Calculated properties

With ωB97M-V/SMD//B3LYP-D4, we obtain for the process H<sub>2</sub>O + SiF<sub>2</sub>(OH)<sub>2</sub> → HF + SiF(OH)<sub>3</sub> in the aqueous phase (undissociated molecules at 1 mol/L in pure water, no explicit solvent) (remark: checked against only a few measurements; the continuum hydrates HF too weakly) a free-energy change ΔG from reactants to products at 25 °C of 28.8 kJ/mol and a reaction energy (electronic, no ZPE or thermal corrections) of 37.9 kJ/mol. With BEEF-vdW on rescaled rev-vdW-DF2 geometries, we obtain for one Ti atom filling a single Ni vacancy 0.1 Å beneath the Ni/Si-terminated (010) facet of NiSi (axes b < a < c, Ti relaxes off the site) (remark: the same calculation in rev-vdW-DF2 missed its lab check on pure metals) a substitution energy of Ti for Ni relative to solid Ti and ferromagnetic bulk Ni of 0.17 eV and a solute segregation energy (zero at the corresponding site 5.0 Å deep, negative where this site is more stable) of -1.10 eV.